KNaZn2P2 (P-3m1) was studied in r2SCAN+rVV10, where its density equals 3.29 g/cm3, its decomposition energy ΔEd (compound minus competing phases) equals -1 meV atom⁻¹ and its cohesive energy (E_coh) equals 2.65 eV atom⁻¹.
TiZn (P4/mmm) was studied in r2SCAN, where its density equals 6.11 g/cm3, its cohesive energy (E_coh) equals 3.33 eV atom⁻¹ and its density of states at the Fermi energy equals 0.497 per eV per atom.
SmCo2B2 (C2/c) was studied in r2SCAN, where its density equals 7.96 g/cm3 and its density of states at the Fermi energy equals 0.532 per eV per atom.
Within r2SCAN+rVV10, Na2BaTe2 (P-3m1) is found to have a density of 4.03 g/cm3, a decomposition energy ΔEd (compound minus competing phases) of 6 meV atom⁻¹ and a cohesive energy (E_coh) of 3.40 eV atom⁻¹.
Within r2SCAN, Ni4Sb (C2/m) is found to have a density of 9.76 g/cm3, a cohesive energy (E_coh) of 4.29 eV atom⁻¹ and a density of states at the Fermi energy of 0.829 per eV per atom.
CsCl-type CsBr (Pm-3m) was studied in vdW-DF3-opt2, where its density equals 4.61 g/cm3. In experiments on it, the density is 4.44 g/cm³ (CsCl type, 293 K).
Within r2SCAN, MnP-type WP (Pnma) is found to have a density of 12.28 g/cm3, a cohesive energy (E_coh) of 6.07 eV atom⁻¹ and a density of states at the Fermi energy of 0.365 per eV per atom. In the lab, WP (Pnma) shows a density of 12.06 g/cm³ (MnP type, direct density measurement).
Na3TaTe4 (P-43m) was studied in r2SCAN+rVV10, where its density equals 3.03 g/cm3, its decomposition energy ΔEd (compound minus competing phases) equals 120 meV atom⁻¹ and its cohesive energy (E_coh) equals 3.39 eV atom⁻¹.
Within r2SCAN+rVV10, SrAgBi (P4/nmm) is found to have a density of 7.65 g/cm3, a decomposition energy ΔEd (compound minus competing phases) of 34 meV atom⁻¹, a cohesive energy (E_coh) of 3.23 eV atom⁻¹ and a density of states at the Fermi energy of 0.04 per eV per atom.
TlThSbO6 (P312) was studied in r2SCAN+rVV10, where its density equals 8.43 g/cm3, its decomposition energy ΔEd (compound minus competing phases) equals 87 meV atom⁻¹ and its cohesive energy (E_coh) equals 5.39 eV atom⁻¹.
Cs2NaTlF6 (Fm-3m) was studied in optB86b-vdW, where its density equals 5.49 g/cm3 and its decomposition energy ΔEd (compound minus competing phases) equals -41 meV atom⁻¹.
Within HSE06, Pr6O6S5 (Amm2) is found to have a density of 5.58 g/cm3 and a decomposition energy ΔEd (compound minus competing phases) of 28 meV atom⁻¹.
Within r2SCAN+rVV10, RbLaS2 (R-3m) is found to have a density of 3.95 g/cm3, a decomposition energy ΔEd (compound minus competing phases) of -144 meV atom⁻¹ and a cohesive energy (E_coh) of 4.99 eV atom⁻¹.
CsAcRh4As4 (P4/mmm) was studied in r2SCAN+rVV10, where its density equals 8.16 g/cm3, its decomposition energy ΔEd (compound minus competing phases) equals 52 meV atom⁻¹, its cohesive energy (E_coh) equals 4.84 eV atom⁻¹ and its density of states at the Fermi energy equals 0.49 per eV per atom.
NaOH (P21) was studied in r2SCAN+rVV10, where its density equals 2.34 g/cm3. When NaOH (Cmcm) is measured, the density is 2.03 g/cm³.
Pt2ZrAl (Fm-3m) was studied in r2SCAN, where its density equals 12.56 g/cm3, its decomposition energy ΔEd (compound minus competing phases) equals 187 meV atom⁻¹, its cohesive energy (E_coh) equals 6.21 eV atom⁻¹ and its density of states at the Fermi energy equals 0.53 per eV per atom.